| crystal | space group | system | functional | result |
|---|---|---|---|---|
| dinickel boride (Ni2B) | I4/mcm | (101) slab, 4.8 Å slab | PBE | vacuum work function 4.78 eV |
| InGaSeTe | P3m1 | sheet, 2 layers | PBE+D3(BJ) | cleavage energy 0.29 J/m2 |